Calculated properties

the gas-phase DEA reaction GeO2 + e⁻ → GeO + O⁻ was studied in r2SCAN-D4//ωB97X-D3(BJ) (remark: not checked against measurements), where its thermochemical threshold energy at 0 K equals 1.66 eV.
Within CCSD(T)//ωB97X-D3(BJ), the gas-phase dissociative ionization e⁻ + LaCl3 → LaCl2 + Cl⁺ + 2 e⁻ (remark: not checked against measurements) is found to have a thermochemical threshold energy at 0 K of 18.17 eV.